Simulation summary

MoZrO<sub>4</sub> (space group P2<sub>1</sub>) (+4.5% uniaxial strain along [001], other dimensions held) was studied in r2SCAN+rVV10, where its DOS near E<sub>F</sub> (about ±0.4 eV) equals 0.377 states/eV per atom. Within DFT (PBE), hcp Ag (space group P6<sub>3</sub>/mmc) (started as hcp) is found to have a DOS near E<sub>F</sub> (about ±0.2 eV) of 0.288 states/eV per atom. Within revTPSS, NbMo<sub>2</sub>N<sub>3</sub> (space group P-6) (-1.5% uniaxial strain along [0001]) is found to have a DOS near E<sub>F</sub> (about ±0.2 eV) of 0.802 states/eV per atom. Within PBE0@PBE, Zr<sub>3</sub>HfO<sub>8</sub> (space group P-4m2) (+3% biaxial strain in the (001) plane) is found to have a calculated minimum direct band gap of 6.382 eV. Within HSE03, TaCrN<sub>2</sub> (space group Cm) (remark: not the ground state) is found to have a calculated energy gap of 0.00 eV. Ga<sub>2</sub>Li (space group Fm-3m) (on the lattice of AuGa2) was studied in DFT (PBE), where its average nearest-neighbor distance equals 2.688 Å and its ⟨d<sub>NN</sub>⟩ (Li site, 8-fold coordination) equals 2.688 Å. Within r2SCANh, BeTeO4 (space group I-4) is found to have a calculated minimum direct band gap of 4.668 eV. Within DFT (PBE), Cu<sub>5</sub>Mo (space group R-3c) (+3% biaxial strain in the (0001) plane) is found to have a calculated energy gap of 0.00 eV. CrWN<sub>2</sub> (space group P3m1) was studied in SCAN (remark: doubtful: it includes the strain energy of another functional's geometry), where its formation energy equals -0.43 eV/atom. BiAsSb<sub>6</sub>Se<sub>12</sub> (space group Pm) (+1% biaxial strain in the (001) plane) was studied in PBE+D3(BJ), where its volume per atom equals 26.3 Å3/atom. Within DFT (PBEsol), Ni<sub>2</sub>TiCoGe<sub>4</sub> (space group Pm) (+1% biaxial strain in the (100) plane) is found to have a DOS near E<sub>F</sub> (about ±0.2 eV) of 0.564 states/eV per atom, a ΔE vs. the undeformed cell of 0.708 meV atom⁻¹ and a mean in-plane stress (negative in compression) of 0.916 GPa. W<sub>3</sub>MoS<sub>6</sub>Se<sub>2</sub> (space group Cm) (-1.6% uniaxial strain along [001]) was studied in DFT (r2SCAN) (remark: doubtful), where its effective mass of electrons equals 0.51 mₑ.